Simulation summary

| compound | space group | case | theory | result |
|---|---|---|---|---|
| Si₁₁C | P3m1, no. 156 | Ge substituting for C (GeC), on 1 of 4 sublattice sites | r2SCAN | a-axis length 3.756 angstrom; c-axis length 18.63 angstrom; average distance from the impurity site to its closest neighbour 2.343 angstrom; ΔV/V (per-atom volumes) 2.452 % |
| ordered Si₀.₅Ge₀.₅ | Pmm2, no. 25 | Co substituting for Si (CoSi) (site 3 of 5), on 1 of 16 sublattice sites | r2SCAN | a-axis length 3.931 angstrom; b lattice parameter 15.59 angstrom; c-axis length 5.517 angstrom; mean distance between the dopant and its 4 nearest neighbours 2.251 angstrom; ΔV/V (per-atom volumes) -1.088 % |